DFT results

Ca₂CoHfO₆ in P2₁/c / r2SCAN+U / elastic constant (C11): 294 GPa / elastic constant (C12): 138 GPa / elastic constant (C13): 115 GPa / elastic constant (C22): 292 GPa / elastic constant (C23): 115 GPa / elastic constant (C33): 318 GPa